At the PET-OMat-S (machine-learned potential) level, tetragonal GeRu₂Sn [P4/mmm, no. 123] shows a volume per atom of 16 Å^3/atom.